Q: What does r²SCAN+rVV10 give for monoclinic Al2In2CuF15 (space group P2_1/c)?
A: The volume per atom is 11.9 Å³/atom.

Task: estimate the RPBE result for rhombohedral Pt2IrNi2 (space group R-3m) (compare: mixture).
Answer: V_RPBE 13.99 Å³/atom, energy of formation E_f at the RPBE level -0.028 eV per atom and largest atomic magnetic moment calculated with the RPBE functional 0.52 Bohr magnetons

Q: What does band alignment in G0W0 (on r²SCAN's bands) give for the (001) surface of MgHfN2 (space group I41/amd)?
A: The ionisation potential of the most stable crystal face from one-shot GW is 5.21 eV and the G0W0 electron affinity is 3.30 eV.

Q: What does HSE06 give for Li2ZnSe2 (space group Pmm2)?
A: The computed smallest direct gap is 2.75 eV and the bandgap calculated with spin–orbit coupling (SOC) is 2.62 eV.

Q: What does r2SCAN give for monoclinic Re2Mo3W3Zr4 (space group C2/m)?
A: The enthalpy of formation is -0.23 eV per atom.

Q: What does r2SCAN give for Zr3Tl2N2 (space group R-3m)?
A: The net magnetization is 0.00 μ_B/atom.

Q: What does LDA give for the (30-32) facet of hexagonal Ni3Co3GeP2 (space group P-62m) (spin polarization neglected)?
A: The surface energy γ is 2.11 J/m^2.

Q: What does r2SCAN give for the (10-14) surface of CuTiSe2 (space group R3m)?
A: The surface energy γ is 0.38 J/m^2.

Task: estimate the r2SCAN result for rhombohedral TaLiO2 (space group R3m).
Answer: enthalpy of formation -2.55 eV per atom

Task: estimate the r2SCAN result for Ac3Si6N11 (space group P4bm).
Answer: bulk modulus B 166 GPa

Q: What does the study of adsorption in HSE06 (starting from r²SCAN's structures) give for the (102) facet of tetragonal AlZn2CuSe4 (space group I-42m) (slab: large)?
A: The ΔE_ads(CO) at the HSE06 level is -0.52 eV.

Q: What does r²SCAN+rVV10 give for the (01-13) facet of trigonal BiCsTe2 (space group P-3m1)?
A: The surface energy γ is 0.37 J/m^2.

Task: estimate the r2SCAN result for triclinic GdYSc3GaO12 (space group P1).
Answer: volume per atom 11.3 Å³/atom

Q: What does r2SCAN give for rhombohedral AlLaF6 (space group R-3m)?
A: The crystal density is 5.04 g cm⁻³ and the atomization energy per atom is 5.75 eV per atom.

Task: estimate the HSE06 result for monoclinic Sr5H2Si2O8 (space group P2_1/c).
Answer: net magnetization 0.00 μ_B/atom

Task: estimate the RPBE result for the (112) surface of Dy2Ni2Sn (space group Immm).
Answer: DFT-RPBE adsorption energy E_ads of N -0.55 eV

Task: estimate the r2SCAN result for YScSe2 (space group R3m).
Answer: enthalpy of formation -1.91 eV per atom

Q: What does r2SCAN give for rhombohedral Be5Ni4Co (space group R-3m)?
A: The volume per atom is 8.6 Å³/atom.

Task: estimate the r2SCAN result for orthorhombic Cd18Zr36N19 (space group Amm2).
Answer: crystal density 7.53 g cm⁻³, energy relative to competing phases 21 meV atom⁻¹, atomization energy per atom 5.42 eV per atom and total density of states (TDOS) at EF 0.48 per eV per atom

Task: estimate the r2SCAN result for monoclinic PbSrSiO5 (space group C2/c).
Answer: volume per atom 13.7 Å³/atom

Q: What does r2SCAN give for orthorhombic Zn4Co7Si (space group Immm)?
A: The enthalpy of formation is -0.03 eV per atom.

Task: estimate the r2SCAN result for MgCdS2 (space group R-3m).
Answer: net magnetization 0.00 μ_B/atom

Task: estimate the RPBE result for the (32-1) surface of NbCu2Au15In2 (space group C2/m).
Answer: DFT-RPBE adsorption energy E_ads of H -0.03 eV

Q: What does r2SCAN give for orthorhombic Al4Zn2Ir (space group Cmcm)?
A: The net magnetization is 0.00 μ_B/atom.

Task: estimate the r2SCAN result for hexagonal W2N3 (space group P6_3/mmc).
Answer: net magnetization 0.00 μ_B/atom

Q: What does r2SCAN give for the (11-20) facet of rhombohedral ZrMgGd2O6 (space group R3) (remark: about 0.4 eV less on a face of like energy)?
A: The semi-local DFT electron affinity (EA) is 1.68 eV and the depth of the valence band maximum below the vacuum level in semilocal DFT is 6.52 eV.

Q: What does r²SCAN+rVV10 give for tetragonal Ca2GeSiN4 (space group I-4)?
A: The volume per atom is 12.4 Å³/atom.

Q: What does r²SCAN+rVV10 give for orthorhombic ZrCuKTe3 (space group Cmcm)?
A: The volume per atom is 28.9 Å³/atom.

Task: estimate the RPBE result for CsCl-type AlPd (compare: structure).
Answer: electronic band gap from the Hammer–Hansen–Nørskov (RPBE) functional 0.00 eV

Q: What does r2SCAN give for monoclinic CoHo3I3 (space group P2_1/m)?
A: The crystal density is 7.16 g cm⁻³, the energy relative to competing phases is -2 meV atom⁻¹ and the total density of states (TDOS) at EF is 0.31 per eV per atom.

Q: What does RPBE give for the (001) surface of Zr6AlC4 (space group Cmcm)?
A: The RPBE-calculated adsorption energy E_ads for CO is -1.91 eV.

Task: estimate the r2SCAN result for rhombohedral AlLuF6 (space group R-3).
Answer: enthalpy of formation -4.10 eV per atom